Computed values

With PBE0-D3(BJ)//ωB97X-D3(BJ), we obtain for dissociative ionization of gaseous HfHF₂ into HfHF + F⁺ + 2 e⁻ by electron impact (remark: not checked against measurements) a 0 K thermochemical threshold energy of 24.40 eV.

With B2GP-PLYP-D3(BJ)//ωB97X-D3(BJ), we obtain for the gas-phase dissociative ionization e⁻ + AlHF2 → AlHF⁺ + F + 2 e⁻ (remark: not checked against measurements) a 0 K thermochemical threshold energy of 14.46 eV.